DFT results

| Formula | Space group | System | experiment | Method | Remark | Result |
|---|---|---|---|---|---|---|
| Ag4SiO4 | P42/n | - | - | an optimally tuned hybrid (PBE-based) | - | optimally tuned short-range exact-exchange fraction 34.7 %; spread of the Wannier function used for tuning 0.99 Å² |
| ScHf5N5 | C2/m | dilute Mg solute | - | r²SCAN | - | solution energy of Mg on the Hf site 0.85 eV; Hf-site substitutional solution enthalpy of Mg at solute saturation 0.85 eV; misfit volume of substitutional magnesium on the hafnium sublattice -1.5 Å^3 |
| Ga-I | - | - | shear modulus 37.5 GPa (pseudotetragonal, 273 K), Young's modulus 92.6 GPa (pseudotetragonal, 273 K) | r²SCAN | - | rigidity modulus 42 GPa; Young modulus 104 GPa |
| tetragonal CaPbTe2 | #123 | - | - | r²SCAN | - | vertical energy spacing from the valence band edge to the next band below 0.82 eV |
| rhombohedral NbW8 | #148 | (01-12) facet | - | r²SCAN | - | E_vac − EF 4.09 eV |
| hexagonal CaNi3Ga2 | #191 | - | - | r²SCAN | - | volume 14.8 Å3/atom |
| tetragonal EuInN | #129 | - | - | r²SCAN | - | formation enthalpy -0.78 eV atom⁻¹ |
| orthorhombic Mg2Pt2Ga | #71 | (001) facet | - | the study of adsorption in BEEF-vdW (on RPBE's structures) | - | standard deviation of the hydrogen adsorption energy over the BEEF-vdW ensemble 0.10 eV; σ(E_ads) of CO from the BEEF-vdW ensemble 0.11 eV; standard deviation of E_ads(H) − E_ads(CO) over the BEEF-vdW ensemble 0.17 eV |
| wurtzite-stannite Li2CdGeS4 | - | - | - | r²SCAN | - | magnetic moment per atom 0.00 μB per atom |
| tetragonal TlAs | #129 | (112) facet | - | r2SCAN+rVV10 | perhaps lowered by a distortion | surface energy γ 0.30 J m-2 |
| tetragonal TiSb2 | #140 | - | - | r²SCAN | - | {001} Wulff area fraction 0.0 % |
| orthorhombic Sr2Au3Cd5 | #36 | - | - | r²SCAN | - | ρ_calc 9.11 g/cm³; ΔE vs. competing phases 30 meV per atom; cohesive energy of the solid 2.40 eV atom⁻¹; N(EF) 0.46 per eV per atom |